Calculated properties

When missing O atom with 2 F atoms added, near the boundary of amorphous Al2O3 on amorphous In3GaZn2O8 (6.7 Å into the amorphous In3GaZn2O8 from interface 2) is calculated with HSE06 (remark: one site in one model; shallow levels aren't counted), the most stable charge state over the full EF range of the a-In3GaZn2O8 bandgap is 0.00 e. We ran harmonic transition-state theory on RPBE//rev-vdW-DF2 on the reaction Ru(Me-amd)* → Ru* + Me-amd* on Al-terminated RuAl(100) (Me-amd: N,N'-dimethylacetamidinate) and found that its log10 of the forward rate coefficient in s⁻¹ at 200 °C is 5.9, its log10 of the forward rate coefficient in s⁻¹ at 300 °C is 6.9, its log10 of the forward rate coefficient in s⁻¹ at 400 °C is 7.6 and its log10 of the reverse reaction rate per site in s⁻¹ at unit coverages and 300 °C is -3.2. When interstitial S atom at a basal edge dislocation with b = 1/3⟨11-20⟩ in Ru (space group P63/mmc) (Burgers vector 1/3⟨11-20⟩, line along ⟨1-100⟩, glide plane (0001), one defect per 9.3 Å of line) is calculated with PBEsol, the dNN(S) in the bulk is 2.11 Å and the q_Löwdin(S), bulk is 0.46 e. We ran ωB97M-V//ωB97X-D3(BJ) on the gas-phase dissociation YBr2(NH2) → YBr(NH2) + Br (remark: not checked against measurements) and found that its dissociation energy at 0 K is 4.75 eV. We ran HISS on a silicon dangling bond backed by two Si and one O near the interface of SiO2 on Si0.75Ge0.25(001) biaxially strained to Si (0.7 Å into the Si0.75Ge0.25 from interface 2, total charge +1, reaction: among the atoms of Si-H + H on an anion, a step that breaks O-H and forms H-H) (remark: one path at one site in one model; a more direct path may be much lower; the H2 is bound to the site; the same calculation in HSE06 missed its lab check) and found that its forward reaction barrier is 0.26 eV and its reverse barrier is 0.08 eV. We ran r2SCAN+rVV10 on r2SCAN geometries on the recoil ejection of OH from the surface of α-quartz SiO2(10-10) with 7.6 vicinal silanols per nm² (kick along the outward normal to the group OH as a whole, which has 1 O-Si bond to the surface and whose O lies 0.01 Å below the highest atom, 1.31 nm² cell at 0 K) (remark: not checked against measurements) and found that its neutral OH removal energy at frozen geometry is 6.47 eV. We ran r2SCAN+rVV10//rev-vdW-DF2 on the reaction Ta(CO)* → Ta* + CO* on N-terminated ε-TaN(10-11) (remark: the same calculation in rev-vdW-DF2 missed its lab check) and found that its transition-state energy relative to the adsorbed reactant is 1.36 eV. When a Zn atom (neighbours O at 1.90, 2.13, 2.15 and 2.41 Å; nearest metal Ga at 2.72 Å; 1.62 Å from the defect) at an O vacancy (charge +1; the missing O was bonded to 1 Ga and 2 Zn; nearest metals Zn at 1.6 Å, Ga at 1.8 Å, Zn at 2.4 Å, Zn at 2.6 Å and Ga at 2.8 Å) in amorphous In-Ga-Zn oxide (In:Ga:Zn = 1:3:6) is calculated with r2SCAN (remark: a learned potential made the glass; this form is never the stable one in HSE06), the s contribution to the local spin moment in the PAW sphere is 0.044 electrons, the p contribution to the atom's net spin in its projector augmented-wave (PAW) sphere is 0.037 electrons and the d-projected spin population within the atomic PAW sphere is 0.014 electrons. We ran rev-vdW-DF2//r2SCAN+rVV10 on AlMe2Cl adsorbed on AlN(10-10), with one NH2 on each top Al and one H on each top N (coverage 1.08 per nm², intact) (remark: not checked against measurements; counts from the monomer, though the vapour can be largely dimers) and found that its Ead (negative values indicate attraction to the surface) is -1.58 eV. We ran PBEsol on HSE06 geometries on Y on Hf's site in monoclinic HfO2 (space group P21/c) (charge +1, spin 1, about C1 symmetry, nucleus: O with 3 Hf at 2.09 to 2.25 Å and 1 O at 2.38 Å, 3.87 Å from the atom with the most spin) (remark: a lower, rearranged state exists) and found that its ¹⁷O Fermi contact term is -12.8 MHz, its ¹⁷O dipolar hyperfine coupling T (A∥ = a_iso + 2T) is -28.5 MHz, its eQV_zz/h at the ¹⁷O nucleus is -5.76 MHz and its atomic spin population (Voronoi partitioning) is 0.377 electrons. We ran r2SCAN+rVV10 on one Ni adatom on free-standing monolayer 1H-MoS2 with two S vacancies, one per face at the closest possible separation, under 2% biaxial tensile strain (at the transition state for passing through) (remark: the spin state depends on the k-mesh; the top is a crossing of two electronic states) and found that its Hirshfeld magnetic moment of Ni is 0.00 μB and its total magnetisation is 0 μB. When dissociative electron attachment to gas-phase MoF3Cl2 yielding F⁻ and MoF2Cl2 is calculated with ωB97M-V//ωB97X-D3(BJ) (remark: not checked against measurements), the reaction threshold energy from thermochemistry at 0 K is 0.26 eV. When O interstitial defect near the interface between SiO2 and the underlying Si3N4 (1.9 Å into the amorphous SiO2 from interface 1, bonded to 2 Si at charge +2, bonded to 2 Si at charge -2) is calculated with TASK (remark: one site in one model; shallow levels aren't counted; includes a wider rearrangement of the stack; the defect moves or rebonds away from this site), the stable charge state at the VBM of amorphous Si3N4 is 1 e and the q at EF = E_CBM of amorphous Si3N4 is -2 e. When an O atom (bonded to 3 In; 3.18 Å from the defect) at an O vacancy holding two H (charge +2; as one H on metal and a hydroxyl; the missing O was bonded to 2 In, 1 Ga and 1 Zn; nearest metals Ga at 1.9 Å, Zn at 2.4 Å, In at 2.7 Å, In at 3.0 Å and In at 3.7 Å) in amorphous In-Ga-Zn oxide (In:Ga:Zn = 3:2:1) is calculated with HSE06 on r2SCAN geometries (remark: such values missed their lab check; a learned potential made the glass), the ¹⁷O NMR quadrupolar coupling parameter C_Q is 6.07 MHz. We ran ωB97M-V//ωB97X-D3(BJ) on the gas-phase dissociative ionization e⁻ + TiOI2 → TiOI + I⁺ + 2 e⁻ (remark: not checked against measurements; unsure, as CCSD(T) disagrees; includes a large, rough spin-orbit shift) and found that its reaction threshold energy from thermochemistry at 0 K is 13.04 eV. When one Kr atom in organosilicate glass (SiCOH) with one methyl group to three Si (modelled as Si30C10O55H30) (at one cell's lowest site, centred 2.74 Å from the nearest atom of the undisturbed glass, closest contact Kr to H 3.02 Å) is calculated with r2SCAN on r2SCAN+rVV10 geometries (remark: not checked against measurements; the glass is a bond-switching model), the incorporation energy relative to the isolated gas species (negative if bound) is -0.04 eV. When interstitial Si in zinc-blende GaP (space group F-43m) (charge +2, no free-carrier scattering) is calculated with HSE06 (partly with r2SCAN force constants) + T-matrix and Boltzmann transport (remark: the same calculation in r2SCAN missed its lab check on dopants that give free carriers; the defect's scattering is probably a little low; from a small supercell, whose images affect the defect strongly), the defect density threshold for 10% suppression of κph at T = 300 K is 6.9e+18 cm⁻³ and the defect density threshold for 50% suppression of κph at T = 300 K is 1.1e+20 cm⁻³. When a two-atom system of uncharged He and Nb in free space (lowest electronic state found, head-on collision, by centre-of-mass energy) is calculated with scalar-relativistic MP2 (remark: not checked against measurements), the closest-approach distance at 1 eV is 1.604 Å, the closest-approach distance at 3 eV is 1.399 Å, the closest-approach distance at 10 eV is 1.153 Å, the closest-approach distance at 30 eV is 0.904 Å, the closest-approach distance at 100 eV is 0.639 Å and the closest-approach distance at 300 eV is 0.4422 Å. We ran rev-vdW-DF2//r2SCAN+rVV10 on the reaction Ru(dmbd)(CO)2* + H2 → Ru(dmbd)(CO)2(H2) (which leaves the surface) on Ru(dmbd)(CO)2* on a-Al2O3 (7.2 OH per nm²), formed via Ru(dmbd)(CO)3 → Ru(dmbd)(CO)2* + CO (1.11 nm² cell) (remark: not checked against measurements; one patch of a glass that a learned potential made; the slab has a lower form) and found that its activation barrier relative to the adsorbed state is 0.74 eV, its transition-state energy relative to the separated reactants is 0.64 eV, its ΔE_rxn (separated reactants → adsorbed products) is 0.17 eV, its E(separated products) − E(separated reactants) is 0.79 eV and its by-product desorption energy is 0.62 eV. We ran PBE0-D3(BJ)//ωB97X-D3(BJ) on the gas-phase ion-pair formation e⁻ + Ni(EtCp)F → Ni(EtCp)⁺ + F⁻ + e⁻ (remark: not checked against measurements; a ground state's spin is unsure) and found that its reaction threshold energy from thermochemistry at 0 K is 8.52 eV. When the gas-phase dissociative ionization e⁻ + BMe2(O2CH) → BMe2 + O2CH⁺ (rearranged) + 2 e⁻ is calculated with PBE0-D3(BJ)//ωB97X-D3(BJ) (remark: not checked against measurements), the reaction threshold energy from thermochemistry at 0 K is 13.12 eV. We ran r2SCAN+rVV10 on the reaction BCl3(g) + H* → BCl2* + HCl(g) (exchange with a surface group; the two bonds swap partners) at a surface Si atom on H-passivated Si(110) (1.25 nm² cell) (remark: not checked against measurements) and found that its reactant adsorption energy (negative if bound) is -0.27 eV, its E(separated products) − E(separated reactants) is 0.84 eV, its reaction energy excluding product desorption (separated reactants to adsorbed products) is 0.69 eV and its product desorption energy is 0.15 eV. We ran LAK on r2SCAN geometries on an In atom (bonded to 6 O; 3.27 Å from the defect) at interstitial H (charge -1; as H on metal; nearest metals In at 1.7 Å, In at 3.1 Å, In at 3.3 Å, Ga at 3.6 Å and Zn at 3.7 Å) in amorphous mixed oxide of indium, gallium and zinc in the atomic proportions 3:1:2 (remark: such values missed their lab check, which had only other elements; a learned potential made the glass; usually not the lowest form at this charge) and found that its ¹¹⁵In quadrupolar coupling constant C_Q is 255 MHz. When polar orthorhombic ZrO2 (space group Pca2_1) with 6.25% of the cations replaced by La and 6.25% by Nb ((001) film at 0% biaxial strain, one quasi-random Zr28La2Nb2O64 cell) is calculated with r2SCAN+rVV10, the crystal volume per cation-sublattice site is 34.52 Å3, the avg. polar displacement of anions vs. ideal fluorite lattice sites is 0.277 Å and the half the trace of the in-plane stress tensor (tensile positive) is 0.0 GPa.